CaScTaCu₂ (space group I4̄m2) by PET-MAD-S 1.6 (machine-learned potential) (remark: doubtful: it relaxed to a cell whose proportions differ from the given one's by over 8%) -> atomic volume 20.0 Å^3/atom
TaNiCo (space group P63/mmc), on the lattice of TaIrCo by r2SCAN -> net spin moment 0.05 Bohr magnetons per atom
SrAl₂Y (space group Fm3̄m) by r2SCAN -> atomic volume 26.6 Å^3/atom
TiRu₂In (space group Fm3̄m) by TM -> DOS within ~0.2 eV of EF 1.002 states/eV per atom, ⟨vF⟩ 2.710 10⁵ m/s
LuSi (space group Cmcm) by HSE06 -> atomic volume 20.1 Å^3/atom
Pb₄Se₂STe (space group Cm), +2% uniaxial deformation along [001], cell otherwise fixed by HSE06 (remark: without LO-TO splitting) -> highest optical phonon frequency at Γ 171 cm⁻¹
Ba2CoAuN (space group P4/mmm), at 4.5 GPa by SOGGA -> DOS within ~0.2 eV of EF 0.419 states/eV per atom
SrMgAg₅ (space group I4̄m2), +0.75% [001] uniaxial strain by r2SCAN (remark: without LO-TO splitting) -> highest optical phonon frequency at Γ 249 cm⁻¹
Sr2ZnSbBi (space group Cmc21) by PET-OMat-S (machine-learned potential) -> θD from elastic constants 178.8 K
Nb₃ZrS₅Te₃ (space group P3m1) by rVV10 -> atomic volume 23.4 Å^3/atom
Au₂In₃Sn (space group R3m) by r2SCAN -> basal-plane resistivity due to electron-phonon scattering at 300 K 11.80 uOhm cm, ρc (phonon-limited, 300 K) 11.55 uOhm cm, electron-phonon coupling parameter 0.469, 300 K electron mean free path 11.47 nm
cubic BaMoO₃, -3% [111] uniaxial strain by r2SCAN -> atomic volume 13.0 Å^3/atom